Calculated properties

* Sr2AuBi2 (C2/m), 197Au Mössbauer spectrum: r²SCAN+rVV10 quadrupole splitting (Au) 2.71 mm/s, field gradient Vzz (Au) 25.2 ×10²¹ V/m², field gradient's asymmetry (Au) 0.28
* IrCr3N (Pm-3m), Ir-193 Moessbauer spectrometry: DFT-r2SCAN quadrupole splitting (Ir) 0.79 mm/s, field gradient Vzz (Ir) 5.13 ×10²¹ V/m², field gradient's asymmetry (Ir) 0.00
* IrCu2Zn2 (C2/c), 193Ir Mössbauer spectrum: DFT-r2SCAN quadrupole splitting (Ir) 1.28 mm/s, field gradient Vzz (Ir) 8.01 ×10²¹ V/m², field gradient's asymmetry (Ir) 0.45
* AuSc6S4 (Cmcm), 197Au Mössbauer spectrum: DFT-r2SCAN quadrupole splitting (Au) -2.32 mm/s, field gradient Vzz (Au) -19.0 ×10²¹ V/m², field gradient's asymmetry (Au) 0.97
* AuPd2Sr8 (C2/m), Au-197 Moessbauer spectrometry: DFT-r2SCAN quadrupole splitting (Au) -0.97 mm/s, field gradient Vzz (Au) -8.51 ×10²¹ V/m², field gradient's asymmetry (Au) 0.67
* AuFe2O (Ima2), Au-197 Moessbauer spectrometry: DFT-r2SCAN quadrupole splitting (Au) 0.97 mm/s, field gradient Vzz (Au) 8.31 ×10²¹ V/m², field gradient's asymmetry (Au) 0.80
* Bi2Au2SrBa (P-3m1), Au-197 Moessbauer spectrometry: r²SCAN+rVV10 quadrupole splitting (Au) 3.36 mm/s, field gradient Vzz (Au) 31.7 ×10²¹ V/m², field gradient's asymmetry (Au) 0.00
* AuNiSr2As2 (P-6m2), Au-197 Moessbauer spectrometry: DFT-r2SCAN quadrupole splitting (Au) 4.77 mm/s, field gradient Vzz (Au) 45.0 ×10²¹ V/m², field gradient's asymmetry (Au) 0.00
* L10-ordered AuFe, Au-197 Moessbauer spectrometry: DFT-r2SCAN quadrupole splitting (Au) -0.32 mm/s, field gradient Vzz (Au) -3.06 ×10²¹ V/m², field gradient's asymmetry (Au) 0.00
* Au2GeSb (R-3m), Au-197 Moessbauer spectrometry: DFT-r2SCAN quadrupole splitting (Au) 0.12 mm/s, field gradient Vzz (Au) 1.16 ×10²¹ V/m², field gradient's asymmetry (Au) 0.00
* Pd2IrY4 (R-3m), Ir-193 Moessbauer spectrometry: DFT-r2SCAN quadrupole splitting (Ir) 0.50 mm/s, field gradient Vzz (Ir) 3.21 ×10²¹ V/m², field gradient's asymmetry (Ir) 0.00
* Ba6AuZn2N (P21/c), 197Au Mössbauer spectrum: DFT-r2SCAN quadrupole splitting (Au) 0.37 mm/s, field gradient Vzz (Au) 3.44 ×10²¹ V/m², field gradient's asymmetry (Au) 0.37
* PdIrO4 (P2/m), 193Ir Mössbauer spectrum: DFT-r2SCAN quadrupole splitting (Ir) 2.73 mm/s, field gradient Vzz (Ir) 17.4 ×10²¹ V/m², field gradient's asymmetry (Ir) 0.32
* ZnIrNi3 (P21/c), Ir-193 Moessbauer spectrometry: DFT-r2SCAN quadrupole splitting (Ir) 0.50 mm/s, field gradient Vzz (Ir) 2.97 ×10²¹ V/m², field gradient's asymmetry (Ir) 0.77
* IrNa6O6 (R-3), Ir-193 Moessbauer spectrometry: DFT-r2SCAN quadrupole splitting (Ir) 0.00 mm/s, field gradient Vzz (Ir) 0.026 ×10²¹ V/m², field gradient's asymmetry (Ir) 0.00
* AuNa3O2 (P42/mnm), Au-197 Moessbauer spectrometry: DFT-r2SCAN quadrupole splitting (Au) -5.77 mm/s, field gradient Vzz (Au) -54.4 ×10²¹ V/m², field gradient's asymmetry (Au) 0.05
* Zn5Ir2Rh (I4/mmm), Ir-193 Moessbauer spectrometry: DFT-r2SCAN quadrupole splitting (Ir) 2.71 mm/s, field gradient Vzz (Ir) 17.5 ×10²¹ V/m², field gradient's asymmetry (Ir) 0.18
* Ga3IrHf3 (Cmcm), Ir-193 Moessbauer spectrometry: DFT-r2SCAN quadrupole splitting (Ir) -1.91 mm/s, field gradient Vzz (Ir) -12.3 ×10²¹ V/m², field gradient's asymmetry (Ir) 0.11
* PtIrTaTi (I-4m2), Ir-193 Moessbauer spectrometry: DFT-r2SCAN quadrupole splitting (Ir) -0.93 mm/s, field gradient Vzz (Ir) -6.03 ×10²¹ V/m², field gradient's asymmetry (Ir) 0.00
* Sn2PdIrLa (P4/nmm), Ir-193 Moessbauer spectrometry: DFT-r2SCAN quadrupole splitting (Ir) -0.80 mm/s, field gradient Vzz (Ir) -5.18 ×10²¹ V/m², field gradient's asymmetry (Ir) 0.00
* BiIrS (Pca21), 193Ir Mössbauer spectrum: DFT-r2SCAN quadrupole splitting (Ir) -1.18 mm/s, field gradient Vzz (Ir) -7.20 ×10²¹ V/m², field gradient's asymmetry (Ir) 0.61
* Ir2Ca3B (C2/c), Ir-193 Moessbauer spectrometry: DFT-r2SCAN quadrupole splitting (Ir) -5.04 mm/s, field gradient Vzz (Ir) -32.1 ×10²¹ V/m², field gradient's asymmetry (Ir) 0.34
* Ba3AuIn2 (C2/c), 197Au Mössbauer spectrum: DFT-r2SCAN quadrupole splitting (Au) -4.13 mm/s, field gradient Vzz (Au) -38.6 ×10²¹ V/m², field gradient's asymmetry (Au) 0.22
* SnIr2Y2 (Immm), Ir-193 Moessbauer spectrometry: DFT-r2SCAN quadrupole splitting (Ir) 3.97 mm/s, field gradient Vzz (Ir) 23.2 ×10²¹ V/m², field gradient's asymmetry (Ir) 0.83
* Y5AuSb2 (Pnma), 197Au Mössbauer spectrum: r²SCAN+rVV10 quadrupole splitting (Au) 1.68 mm/s, field gradient Vzz (Au) 14.2 ×10²¹ V/m², field gradient's asymmetry (Au) 0.84
* VAuI6 (C2/m), Au-197 Moessbauer spectrometry: r²SCAN+rVV10 quadrupole splitting (Au) 0.59 mm/s, field gradient Vzz (Au) 5.57 ×10²¹ V/m², field gradient's asymmetry (Au) 0.02
* V6PtAu (Pm-3), 197Au Mössbauer spectrum: DFT-r2SCAN quadrupole splitting (Au) 0.00 mm/s, field gradient Vzz (Au) 0.021 ×10²¹ V/m², field gradient's asymmetry (Au) 0.00
* AuBO3 (P21/c), Au-197 Moessbauer spectrometry: r²SCAN+rVV10 quadrupole splitting (Au) -1.40 mm/s, field gradient Vzz (Au) -12.3 ×10²¹ V/m², field gradient's asymmetry (Au) 0.68
* AuP2 (C2/c), Au-197 Moessbauer spectrometry: DFT-r2SCAN quadrupole splitting (Au) 3.78 mm/s, field gradient Vzz (Au) 35.5 ×10²¹ V/m², field gradient's asymmetry (Au) 0.16
* BiIrSb (P21/c), Ir-193 Moessbauer spectrometry: DFT-r2SCAN quadrupole splitting (Ir) 1.88 mm/s, field gradient Vzz (Ir) 11.8 ×10²¹ V/m², field gradient's asymmetry (Ir) 0.47
* Ir2AgF11 (I4/mcm), Ir-193 Moessbauer spectrometry: DFT-r2SCAN quadrupole splitting (Ir) 0.12 mm/s, field gradient Vzz (Ir) 0.74 ×10²¹ V/m², field gradient's asymmetry (Ir) 0.30
* SnLa4Si (P21/m), Sn-119 Moessbauer spectrometry: DFT-r2SCAN quadrupole splitting (Sn) -0.46 mm/s, field gradient Vzz (Sn) 5.01 ×10²¹ V/m², field gradient's asymmetry (Sn) 0.78